Simulation summary

* LaCuAs2(102) surface in P4/nmm: RPBE CO adsorption energy (RPBE) -0.50 eV
* NiInGe(0001) surface in R-3m: RPBE CO adsorption energy (RPBE) -0.43 eV
* BaNiGe(001) surface in Pnma: RPBE CO adsorption energy (RPBE) -0.46 eV